adsorbed CF₂ on hydroxylated anatase-TiO₂(001), 4.7 terminal OH/nm², not dissociated, surface concentration 0.78E14 cm-2 by r2SCAN+rVV10 (remark: the gap nearly closes, so it's sensitive to the cell and method; the real surface's reconstruction is left out; a bond of the surface opens) → net Bader charge on the adsorbate 1.06 e, vacuum level shift on adsorption -0.74 eV
adsorbed NHN on Ru(101̄5) by rev-vdW-DF2 → net Bader charge on the adsorbate -0.93 e, work function change on adsorption (one adsorbate per 1.35 nm²) -0.22 eV, highest harmonic wavenumber of the adsorbate 3309 cm-1
CO₂(ads) on C-precovered Mo(110) with an C areal density of 5.3 × 10^14 cm⁻², slab cell with a surface area of 1.12 nm² by rev-vdW-DF2 (remark: the surface itself rearranges; the layer has a lower arrangement that the search missed) → net Bader charge on the adsorbate -1.35 e, work function change on adsorption 0.14 eV, highest harmonic wavenumber of the adsorbate 1150 cm-1
SiH3(NMe2) adsorbed on Si(100)-(2×1), with one H on each dimer atom, not dissociated, surface concentration 0.85E14 cm-2 by r2SCAN+rVV10 → net Bader charge on the adsorbate -0.01 e, vacuum level shift on adsorption -0.16 eV